DFT results

AlGa₄InO₁₂Sc₂ [C2], +2% uniaxial strain along [100], other dimensions held by DD-r2SCANH -> calculated energy band gap 5.4 eV
TaGe [P213] by DFT-PBEsol -> formation energy from the elements -0.4 eV/atom
HfTaTi2O8 [C2/m] by DFT-PBEsol -> magnetic moment per atom 0.1 Bohr magnetons per atom
BeHg₃S₄ [R3m] by PET-OMAD-S (machine-learned potential) -> bulk modulus K 61 GPa
ScFeGe [I4/mmm], spins ferromagnetic by DFT-PBEsol -> magnetic moment per atom 0.1 Bohr magnetons per atom
Hg₃MgSe₃Te [Pmm2] by DFT-PBEsol -> formation energy from the elements -0.3 eV/atom
In₂Ir₂NiSiTi₃ [Amm2], Pm order with 55% unlike pairs by DFT-PBEsol (remark: doubtful: a label or description may not fit the structure that was computed) -> electronic DOS in a window of about ±0.4 eV centered on the Fermi energy 0.521 states/eV per atom, total energy with respect to the Amm2-ordered phase 10.09 meV atom⁻¹
AuBaLuS₂Te [Cmcm] by DFT-HSE06 (remark: doubtful: differences from other cells or methods may come from unequal k-meshes, smearings or other settings) -> calculated minimum direct band gap 1.406 eV
β-indium monoselenide, -1% uniaxial strain along [0001] by r2SCAN+D3(BJ) -> mean ε_trans 0.139 %
Zn6Se4TeS [C222] by SevenNet-l3i5 (machine-learned potential) (remark: without LO-TO splitting) -> top zone-centre optical mode 267 cm⁻¹
Ag₇Al [Fm3̄m] by PET-OMAD-S (machine-learned potential) -> longitudinal wave speed cL in a polycrystal 4.075 km/s, isotropic aggregate VS 1.969 km/s, θD from the mean sound velocity 259.1 K
EuCu4P3 [P4/mmm] by DFT-r2SCAN -> magnetic moment per atom 0.8 Bohr magnetons per atom